Q: What does DFT-r2SCAN give for TcP3 (Pnma)?
A: The formation enthalpy is -0.31 eV atom⁻¹.

Task: estimate the DFT-r2SCAN result for Na2Ta2O5F2 (P21).
Answer: volume per atom 12.7 Å^3/atom